| formula | space group | system | method | remark | result |
|---|---|---|---|---|---|
| Al2Cu2Ni | - | (010)-oriented slab, ~7 Å thick ({001} of the parent tetragonal lattice), outermost Al replaced by In | DFT-PBEsol | - | mean nearest-neighbour (NN) spacing 2.487 Å; vertical distance between the top and bottom atoms 6.431 Å; nearest-neighbour distance from a substitution site to the rest of the slab 2.623 Å |
| GeNiZr4 | I422 | V_Ge^{0} defect, 24-atom supercell | DFT-HSE06 | - | density of states N(E) averaged over approximately E_F ± 0.4 eV 0.875 states/eV per atom |
| Sn3SrTi | P6_3/mmc | (11-20) facet, d_slab = 3.5 Å | DFT-HSE06 | - | density of states N(E) averaged over approximately E_F ± 0.2 eV 0.802 states/eV per atom |
| AuBaGa2 | - | (001)-oriented slab, slab thickness of about 14 Å, indexed in the ordered cell, Ga atoms nearest the surface replaced with In | optB88-vdW | - | work function 4.0 eV |
| SrCoO2Br | Cmcm | - | DFT-r2SCAN | - | a-axis length 5.584 Å; unit cell dimension b 12.96 Å; c 5.343 Å |
| BeNa2Se4Si | I-4 | - | DFT-PBEsol | - | directionally averaged hole effective mass (harmonic mean) 0.482 m0; max. Γ phonon freq. (computed cell) 502.6 cm-1 |
| Al2O11PSc6 | P1 | middle pair | HSEsol | doubtful: it includes the strain energy of another functional's geometry | E(pair) − E(isolated defects) -3.425 eV |
| Al2TiV | P4/mmm | (110) facet, d_slab = 3.8 Å | PBEsol+DMFT | - | maximum long-time d-shell magnetic moment in the paramagnetic phase 0.673 μB; max. instantaneous d moment 2.035 μB; mass enhancement m*/m 1.912 |
| GaNi4SbZr2 | P-3m1 | (10-10) facet, d_slab = 7.1 Å | HSE03+SOC | - | density of states N(E) averaged over approximately E_F ± 0.2 eV 0.522 states/eV per atom |
| silver indium sulfide | Pmn2_1 | P_S defect (next to 1 Ag and 3 In), on 1 of 16 sublattice sites | DFT (LDA) | doubtful: it includes the strain energy of another functional's geometry | ΔE_sub 0.8 eV |
| Cd2Pb3S5 | C2/m | V_S^{0} defect (site 3 of 3), 30-site supercell, all Δμ = 0 relative to the elemental phases | DFT-r2SCAN | - | defect formation energy 2.4 eV |
| CrITe2 | C2/m | V_Cr^{0} defect, 24-site supercell, all Δμ = 0 relative to the elemental phases | HSE06+D3(BJ) | doubtful: it includes the strain energy of another functional's geometry | defect formation energy 3.3 eV |
| Hf3N7Zr4 | R3 | - | DFT-r2SCAN | - | density of states N(E) averaged over approximately E_F ± 0.4 eV 0.323 states/eV per atom |
| Ni5Ru | Pmmn | (010) facet, d_slab = 7.5 Å | r2SCAN+rVV10 | - | work function 4.5 eV |
| BCa2FN2 | Pnma | (001) facet, d_slab = 14.9 Å | DFT-r2SCAN | - | E_vac − E_CBM 1.8 eV |
| Ca2YAg | P4mm | - | MACE-MPA-0 (machine-learned potential) | - | volume per atom 33 Å³ per atom |
| HgLaPd3Rh | R3m | - | PBEsol+SOC | doubtful: it includes the strain energy of another functional's geometry | ΔE_mix vs. F-43m LaPd4Hg and F-43m LaRh4Hg 26.88 meV atom⁻¹ |
| Ca4N2Se | Cmcm | Br_Se defect, on 1 of 4 sublattice sites | DFT-PBEsol | doubtful: the moment doesn't fit the electron count, so bands are partly filled on this k-mesh | computed largest E_g near the Fermi energy 0.436 eV; computed highest occupied to lowest unoccupied eigenvalue gap 0.000 eV |
| La2FeSnO6 | R-3 | neutral Sn vacancy, 40-atom cell | HSE12s | not the ground state | computed largest E_g near the Fermi energy 3.763 eV; computed highest occupied to lowest unoccupied eigenvalue gap 3.763 eV; M_tot per cell 20 μB; largest atomic spin magnetic moment 4.332 μB |
| Co2Si2Zr | I4/mmm | W_Zr defect, on 1 of 5 sublattice sites | r2SCAN+rVV10 | - | density of states N(E) averaged over approximately E_F ± 0.4 eV 0.496 states/eV per atom |
| CdHgS2 | Pmc21 | As substituting for S (site 2 of 2), 1 in 16 | MACE-MPA-0+D3(BJ) (machine-learned potential) | - | ΔE_sub 1.4 eV |
| Ni3Rh | P6_3/mmc | (10-10) facet, d_slab = 8.8 Å | DFT-PBEsol | - | magnetic moment per atom 0.8 Bohr magnetons per atom |
| Ga4InNP3Sb | Cm | - | PET-OMat-S (machine-learned potential) | - | incompressibility 70 GPa |
| Ti3Pt2PdZn2Al | Amm2 | - | DFT (LDA) | - | density of states N(E) averaged over approximately E_F ± 0.4 eV 0.675 states/eV per atom |
| K3ScTa2O9 | P-3m1 | Zr substituting for Ta, 1 in 6 | vdW-DF3-opt2 | doubtful: it includes the strain energy of another functional's geometry | ΔE_sub 1.7 eV |
| Ga5Mn2Ti | I4/mmm | - | MACE-MPA-0 (machine-learned potential) | - | E_form -0.3 eV atom⁻¹ |
| Co3Pd | P6_3/mmc | (0001) facet, d_slab = 8.2 Å | DFT-r2SCAN | - | mean nearest-neighbour (NN) spacing 2.439 Å; z_max − z_min of the slab's atomic positions 6.385 Å; smallest interatomic separation 2.394 Å |
| D0c AlPt3 | - | Li_Al defect, with 25% lithium | DFT-r2SCAN | - | a-axis length 5.495 Å; c 7.741 Å; average distance from the dopant site to its 12 nearest neighbors 2.748 Å; relative change in mean atomic volume -0.994 % |
| Ni2Ru5 | R-3m | (11-20) facet, d_slab = 4.0 Å | DFT-HSE06 | - | density of states N(E) averaged over approximately E_F ± 0.2 eV 0.844 states/eV per atom |
| HfRh4Zn2Al | P4/mmm | Ge substituting for Al, 1 in 4 | DFT-r2SCAN | - | density of states N(E) averaged over approximately E_F ± 0.4 eV 0.204 states/eV per atom |
| scheelite-type calcium molybdate | I4_1/a | Pd_Ca defect, on 1 of 4 sublattice sites | DFT-r2SCAN | - | M_tot per cell 2 μB; largest atomic spin magnetic moment 1.354 μB |
| CaLaSe2 | I4_1/amd | - | DFT-r2SCAN | - | density of states N(E) averaged over approximately E_F ± 0.4 eV 0.387 states/eV per atom |